| Crystal | Case | Functional | Remark | log10 of the uptake selectivity for W(110) over Si₃N₄ (ratio of rates) at 250 °C | log10 of the uptake selectivity for W(110) over Si₃N₄ (ratio of rates) at 400 °C | log10 of the uptake selectivity for W(110) over Si₃N₄ (ratio of rates) at 550 °C |
|---|---|---|---|---|---|---|
| bare W(110) versus amorphous Si3N4 with 4.3 NH2 and 4.3 NH per nm² | initial uptake of SiH2I2 after the inhibitor aniline (100 Pa; a layer with a one-molecule gap in each cell wherever it stays), precursor at 10 Pa | transition-state theory on rev-vdW-DF2//r²SCAN+rVV10 (no better than guessing on published processes) | this method missed its lab check on sticking probabilities; first steps on ideal surfaces, not a film's selectivity; one patch of a glass that a learned potential made; the slab has a lower form; this approach missed its lab check on selectivity; uptake on W(110) may be too high | 2.2 | 3.1 | 3.5 |